Simulation summary

DFT (LDA) run on La5AgSn2 [I4/mmm] finished: DOS within ~0.4 eV of E_F = 1.024 states/eV per atom
r2SCAN+SOC run on TiW2Al5 [P4/mmm], neutral Ti vacancy, 32-atom supercell finished: DOS within ~0.4 eV of E_F = 0.482 states/eV per atom